Calculations on AgBiW2O8 (space group I-4) with r2SCAN yield an elastic constant (C16) of 14.8 GPa. With r2SCAN, we obtain for SrBi2O4 (space group I41) an elastic constant (C11) of 70.7 GPa, an elastic constant (C12) of 32.2 GPa, an elastic constant (C13) of 43.9 GPa, an elastic constant (C33) of 105 GPa, an elastic constant (C44) of 9.7 GPa and an elastic constant (C66) of 26.7 GPa. With r2SCAN, we obtain for Li2TaNbO6 (space group R3) an elastic constant (C15) of 0.7 GPa. With r²SCAN+U and HSE06, we obtain for Nd3FeO6 (space group Cmc21) an elastic constant (C44) of 50.1 GPa, an elastic constant (C55) of 43.6 GPa and an elastic constant (C66) of 44.6 GPa. Calculations on Zn(N3)2 (space group C2) with r2SCAN yield an elastic constant (C11) of 38.5 GPa, an elastic constant (C12) of 18.4 GPa, an elastic constant (C13) of 5.7 GPa, an elastic constant (C22) of 32.8 GPa, an elastic constant (C23) of 11.8 GPa and an elastic constant (C33) of 41.3 GPa. Calculations on CuNi2AsO6 (space group R3) with r²SCAN+U and HSE06 yield an elastic constant (C11) of 344 GPa, an elastic constant (C12) of 151 GPa, an elastic constant (C13) of 125 GPa, an elastic constant (C33) of 296 GPa, an elastic constant (C44) of 83.5 GPa and an elastic constant (C14) of 12.5 GPa. With r²SCAN+U and HSE06, we obtain for CaLaCrTiO6 (space group Pc) an elastic constant (C44) of 110 GPa, an elastic constant (C55) of 104 GPa, an elastic constant (C66) of 106 GPa, an elastic constant (C15) of 2.4 GPa, an elastic constant (C25) of 3.6 GPa and an elastic constant (C35) of -6.1 GPa. With r2SCAN, we obtain for Sr2LaTaN4 (space group Pmn21) an elastic constant (C44) of 46.1 GPa, an elastic constant (C55) of 42.3 GPa and an elastic constant (C66) of 1.4 GPa. Calculations on Rb5Li6B11O22 (space group C2) with r2SCAN yield an elastic constant (C46) of 8.8 GPa. Calculations on ordered In0.5Al0.5N (space group I-42d) with r2SCAN yield an elastic constant (C11) of 248 GPa, an elastic constant (C12) of 139 GPa, an elastic constant (C13) of 141 GPa, an elastic constant (C33) of 228 GPa, an elastic constant (C44) of 133 GPa and an elastic constant (C66) of 125 GPa. With r2SCAN, we obtain for alpha-Al4SiC4 an elastic constant (C11) of 382 GPa, an elastic constant (C12) of 120 GPa, an elastic constant (C13) of 53.7 GPa, an elastic constant (C33) of 404 GPa and an elastic constant (C44) of 121 GPa. With r2SCAN, we obtain for BaMgO2 (space group P3121) an elastic constant (C11) of 144 GPa, an elastic constant (C12) of 64.1 GPa, an elastic constant (C13) of 55.8 GPa, an elastic constant (C33) of 140 GPa, an elastic constant (C44) of 45.2 GPa and an elastic constant (C14) of -3.4 GPa. With r2SCAN, we obtain for LaCuO3 (space group Ama2) an elastic constant (C11) of 294 GPa, an elastic constant (C12) of 78.5 GPa, an elastic constant (C13) of 91.6 GPa, an elastic constant (C22) of 205 GPa, an elastic constant (C23) of 85.9 GPa and an elastic constant (C33) of 159 GPa. With r²SCAN+rVV10 and r²SCAN, we obtain for CuAlP2S6 (space group R3) an elastic constant (C11) of 145 GPa, an elastic constant (C12) of 41.0 GPa, an elastic constant (C13) of 4.3 GPa, an elastic constant (C33) of 36.1 GPa, an elastic constant (C44) of 7.3 GPa and an elastic constant (C14) of -0.9 GPa. With r2SCAN, we obtain for Ag2GeO3 (space group P212121) an elastic constant (C44) of 21.6 GPa, an elastic constant (C55) of 20.1 GPa and an elastic constant (C66) of 23.6 GPa. With r²SCAN+U and HSE06, we obtain for SrLaMnSbO6 (space group Pc) an elastic constant (C11) of 236 GPa, an elastic constant (C12) of 102 GPa, an elastic constant (C13) of 112 GPa, an elastic constant (C22) of 204 GPa, an elastic constant (C23) of 99.9 GPa and an elastic constant (C33) of 221 GPa. Calculations on MgV2O6 (space group Amm2) with r2SCAN yield an elastic constant (C44) of 8.9 GPa, an elastic constant (C55) of 5.7 GPa and an elastic constant (C66) of 21.3 GPa. With r²SCAN+U and HSE06, we obtain for WOF3 (space group P212121) an elastic constant (C11) of 40.5 GPa, an elastic constant (C12) of 27.3 GPa, an elastic constant (C13) of 18.8 GPa, an elastic constant (C22) of 92.4 GPa, an elastic constant (C23) of 31.7 GPa and an elastic constant (C33) of 75.2 GPa. With r²SCAN+U and HSE06, we obtain for Mn6O7F5 (space group Cm) an elastic constant (C44) of 59.5 GPa, an elastic constant (C55) of 76.0 GPa, an elastic constant (C66) of 46.3 GPa, an elastic constant (C15) of 38.7 GPa, an elastic constant (C25) of 48.7 GPa and an elastic constant (C35) of 59.5 GPa. Calculations on Sr2ZnZrS5 (space group Cmc21) with r2SCAN yield an elastic constant (C11) of 127 GPa, an elastic constant (C12) of 29.2 GPa, an elastic constant (C13) of 29.8 GPa, an elastic constant (C22) of 79.8 GPa, an elastic constant (C23) of 40.3 GPa and an elastic constant (C33) of 71.5 GPa. With r²SCAN+U and HSE06, we obtain for ZrV3O9 (space group Cc) an elastic constant (C46) of 0.6 GPa. Calculations on Ag2BiAlS4 (space group Pmn21) with r2SCAN yield an elastic constant (C11) of 111 GPa, an elastic constant (C12) of 48.6 GPa, an elastic constant (C13) of 51.2 GPa, an elastic constant (C22) of 51.7 GPa, an elastic constant (C23) of 25.2 GPa and an elastic constant (C33) of 69.2 GPa. With r2SCAN, we obtain for Y6ZnGe2S14 (space group P3) an elastic constant (C11) of 116 GPa, an elastic constant (C12) of 43.5 GPa, an elastic constant (C13) of 54.9 GPa, an elastic constant (C33) of 63.2 GPa, an elastic constant (C44) of 42.2 GPa and an elastic constant (C14) of 4.0 GPa. With r²SCAN+rVV10 and r²SCAN, we obtain for KSe3 (space group C2) an elastic constant (C11) of 26.7 GPa, an elastic constant (C12) of 3.3 GPa, an elastic constant (C13) of 12.5 GPa, an elastic constant (C22) of 34.0 GPa, an elastic constant (C23) of 10.1 GPa and an elastic constant (C33) of 27.9 GPa.